L10 AuCu in P4/mmm, Ag substituting for Cu, 12.5% Ag by PBEsol → near-Fermi-level density of states (DOS, window half-width ≈ 0.4 eV) 0.286 states/eV per atom
In2Sb2Se3Te3 in Imm2 by rSCAN → near-Fermi-level density of states (DOS, window half-width ≈ 0.4 eV) 0.361 states/eV per atom
InNi6As in P4/mmm by PBEsol → near-Fermi-level density of states (DOS, window half-width ≈ 0.4 eV) 0.700 states/eV per atom
NiCo3Si8 in I4/mmm, neutral nickel-on-cobalt antisite defect (Ni_Co) (site 1 of 2), 24-atom host supercell by PBE → near-Fermi-level density of states (DOS, window half-width ≈ 0.4 eV) 0.235 states/eV per atom
Ti3C2F in P-4m2 by PBE → near-Fermi-level density of states (DOS, window half-width ≈ 0.4 eV) 0.741 states/eV per atom
InZr2C MAX phase in P6_3/mmc, neutral carbon vacancy (V_C), 32-atom host supercell by PBEsol → near-Fermi-level density of states (DOS, window half-width ≈ 0.4 eV) 0.421 states/eV per atom
AlGa3N3As in P3m1, carbon at the nitrogen position (C_N) (site 1 of 6), with 5.56% carbon by PBEsol → near-Fermi-level density of states (DOS, window half-width ≈ 0.4 eV) 0.096 states/eV per atom
MgCaLi4Si2 in R3m by r2SCAN → near-Fermi-level density of states (DOS, window half-width ≈ 0.4 eV) 0.123 states/eV per atom
AuLi in R-3m by PBE → near-Fermi-level density of states (DOS, window half-width ≈ 0.4 eV) 0.225 states/eV per atom
HfSnSe4 in Imma by PBEsol → near-Fermi-level density of states (DOS, window half-width ≈ 0.4 eV) 0.268 states/eV per atom
PtIrGe2(1 0 0) slab in Pmn2_1, t_film = 7.3 Å by PBE → near-Fermi-level density of states (DOS, window half-width ≈ 0.4 eV) 0.510 states/eV per atom
RuHfSr2O6 in C2/m by r2SCAN → near-Fermi-level density of states (DOS, window half-width ≈ 0.4 eV) 0.256 states/eV per atom, spin polarisation near the Fermi level -99.61 %, largest on-site spin moment 1.451 Bohr magnetons